Calculated properties

* unpassivated Nb(110) surface, reaction H2O → OH* + H* (dissociative adsorption), in-plane supercell area 1.23 nm²: r2SCAN+rVV10 Bader charge of the reacting O atom at the transition state -1.28 e, Bader charge of the reacting H atom at the transition state 0.29 e
* 4H-silicon carbide, B–P complex (B_{C}–P_{Si}), 4H polytype, charge +1, spin 1/2, on the quasi-cubic site of C and the quasi-cubic site of Si, about C1 symmetry, nucleus: Si with 3 C at 1.87 to 1.91 Å and 1 B at 2.00 Å, 2.0 Å from the atom with the most spin: HSE06 net spin on the atom (in its Voronoi cell) 0.060 electrons, net s spin on the atom (in its PAW sphere) 0.001 electrons, net p spin on the atom (in its PAW sphere) 0.034 electrons, net d spin on the atom (in its PAW sphere) 0.012 electrons
* α-quartz germania, Mg substituting for Ge, charge +1, spin 3/2, about C2 symmetry, nucleus: O with 1 Ge at 1.75 Å and 1 Mg at 1.90 Å, 3.06 Å from the atom with the most spin, mean of 2 alike: r2SCAN on HSE06 geometries (remark: a lower, rearranged state exists; the ground state is unsure) quadrupole coupling eQVzz/h of ¹⁷O 7.35 MHz, net spin on the atom (in its Voronoi cell) 0.485 electrons
* amorphous InGaO_x (In/Ga = 1/1), O atom (bonded to 1 In and 2 Ga; 2.76 Å from the defect) at interstitial H (charge +1; as a hydroxyl; nearest metals Ga at 2.4 Å, Ga at 2.5 Å, Ga at 2.5 Å, Ga at 2.6 Å and In at 3.2 Å): HSE06 on r2SCAN geometries (remark: such values missed their lab check; a learned potential made the glass; the sign means little, as η is near 1) quadrupole coupling C_Q of ¹⁷O 4.74 MHz
* m-hafnia, Al–Cu complex (Al_{Hf}–Cuᵢ), charge -1, spin 1/2, about C1 symmetry, nucleus: Hf with 7 O at 2.08 to 2.28 Å and 1 Cu at 2.60 Å, 2.6 Å from the atom with the most spin: HSE06 (remark: this charge is never the stable one) net spin on the atom (in its Voronoi cell) 0.158 electrons, net s spin on the atom (in its PAW sphere) 0.002 electrons, net p spin on the atom (in its PAW sphere) 0.004 electrons, net d spin on the atom (in its PAW sphere) 0.139 electrons
* CH₃CH(CH₃)NH* dissociating to CH₃CH(CH₃)N* + H* on Al/Cu-terminated θ-CuAl₂(101): rev-vdW-DF2 N-H distance in the transition state (breaking bond) 1.53 Å, magnitude of the transition state's imaginary frequency (rigid slab) 1224 cm-1, net Bader charge on the adsorbate in the transition state -1.28 e, zero-point correction to the forward barrier -0.22 eV
* arsenic selenide (space group C2/m), Bi substituting for Se, at the 4i position with 3 As nearest neighbours at 2.58 Å on average: DD-RSH-CAM (remark: spin-orbit coupling matters here, and is left out; this method missed its lab check) transition level above valence band (+1/-1) 0.43 eV, transition level below conduction band (+1/-1) 0.51 eV
* Si–N bond cleavage by H₃PO₄ at SiF₂-NH in the SiF₂NH(SiH₂NH)₃ ring (silicon nitride cluster model) in aqueous solution, 3 added explicit waters, c(etchant) = 1 mol/L, associative path instead of the lowest path located: ωB97M-V/C-PCM//B3LYP-D4 (remark: this method missed its lab check; ωB97M-V's Si-N barriers are far below those from measured etch rates) Gibbs energy barrier at 25 °C (largest rise from the reactants or any minimum reached first) 46.0 kJ/mol